DFT results

Within r2SCAN, Ba2Ir2Sn2B in C2/m is found to have a single-crystal elastic constant C11 of 106 GPa, a single-crystal elastic constant C12 of 30.9 GPa, a single-crystal elastic constant C13 of 18.7 GPa, a single-crystal elastic constant C22 of 118 GPa, a single-crystal elastic constant C23 of 42.4 GPa and a single-crystal elastic constant C33 of 57.3 GPa.